DFT results

| Crystal | System | Method | Remark | Result |
|---|---|---|---|---|
| NH3(a) → NH2(a) + H(a) on Rh(211) precovered with 1.7 hexafluoroacetylacetonato ligands/nm² | 1.78 nm² cell, hfac: hexafluoroacetylacetonate | r2SCAN+rVV10//rev-vdW-DF2 | the same calculation in rev-vdW-DF2 missed its lab check on clean surfaces' barriers; the layer has a lower arrangement that the search missed; the search may have missed a lower arrangement of the layer; the slab's lower magnetic state isn't used | forward activation barrier from the adsorbed reactant 1.20 eV; activation barrier for the back reaction starting from separately adsorbed products 1.20 eV |
| CF3CHO* dissociation to CF3CO* + H* on N/Ir(111) with 3.9 N atoms/nm² | 1.03 nm² surface supercell | optB88-vdW//rev-vdW-DF2 | the same calculation in rev-vdW-DF2 missed its lab check on clean surfaces' barriers | forward activation barrier from the adsorbed reactant 0.22 eV; activation barrier for the back reaction starting from separately adsorbed products 0.68 eV |
| the reaction Ru(Me-amd)2(CO)2* → Ru(Me-amd)(CO)2* + Me-amd* on Ru(0001) precovered with 7.5 O per nm² | 1.59 nm² cell, Me-amd: N,N'-dimethylacetamidinate | optB88-vdW//rev-vdW-DF2 | the same calculation in rev-vdW-DF2 missed its lab check on clean surfaces' barriers; the barrier may be far too high, as the path may not begin at the reactant's lowest pose | forward activation barrier from the adsorbed reactant 1.74 eV; transition-state energy referenced to the vapor-phase reactant -1.72 eV |
| the reaction chd* → cyclo[CH2CHCHCHCHCH]* + H* on Mo(110) precovered with 10.7 O per nm² | 1.12 nm² cell, chd: 1,3-cyclohexadiene | r2SCAN+rVV10//rev-vdW-DF2 | the same calculation in rev-vdW-DF2 missed its lab check on clean surfaces' barriers; the layer rearranges into a higher form than its reference, and a lower one may exist; the layer has a lower arrangement that the search missed | forward activation barrier from the adsorbed reactant 0.35 eV |